SevenNet-0 (machine-learned potential) run on B2 Ca1 S4 in No. 66 finished: Hill-averaged shear modulus GH = 20.14 GPa, modulus of elasticity (Hill average) = 51.86 GPa, VRH Poisson's ratio = 0.288, longitudinal sound velocity vl (polycrystalline) = 5.201 km/s, polycrystalline shear wave velocity = 2.839 km/s, Debye temperature ΘD from the average sound velocity = 359.5 K
mBEEF run on Ta3NbAs4 in C2 (remark: doubtful: it includes the strain energy of another functional's geometry) finished: energy of mixing ΔE_mix (reference states: NbAs and TaAs, both in space group I41md) = -1.514 meV per atom
r2SCAN+SOC run on Hf4CN2 in I4/mmm finished: E_f = -1.43 eV/atom
r²SCAN run on K1 S1 in No. 194 finished: wavenumber of the lowest-lying optical phonon at the Brillouin zone centre (negative if imaginary) = 59.06 cm⁻¹